With MVS, we obtain for SiSbSe₃ [R3̄, #148] a calculated direct gap Eg,dir of 1.357 eV.
Calculations on HfRh₂Al₅ [I4/mmm, #139] with r²SCAN yield a V/N of 15 Å³ per atom.
Calculations on selenium-site cadmium (site 2 of 2) in 2H epsilon-GaSe (1 out of 16) with r2SCAN+D3(BJ) yield a lattice parameter a of 3.771 Å, a lattice parameter c of 15.74 Å, a ⟨d⟩ from the doped site to its 3 NNs of 2.675 Å and a change in average atomic volume of -1.273 %.
With MACE-MPA-0 (machine-learned potential), we obtain for antimony-site bismuth in RhZnSb [F4̄3m, #216] (1 out of 8) an energy of substitution of 0.5 eV.
With r²SCAN, we obtain for a slab cut parallel to the (101̄0) plane of MgCd₃Zn₂S₆ (approximately 12 Å in thickness, {11-20}-oriented in the parent hexagonal frame, oxygen in place of the outermost sulfur) an electron affinity (EA) of 3.8 eV.
With HSE06@PBE, we obtain for Ge₂Si(101) surface [I4₁/amd, #141] (11.6 Å thick hydrogen-passivated film) a calculated band gap Eg of 1.6 eV.
With HSE, we obtain for CaCoSi [P4/nmm, #129] (remark: doubtful: it includes the strain energy of another functional's geometry) a heat of formation of -0.4 eV/atom.
With r2SCAN+SOC, we obtain for VPd₂Au₂(110) surface [I4/mmm, #139] (slab thickness = 3.9 Å) a specific surface energy of 1.6 J m⁻².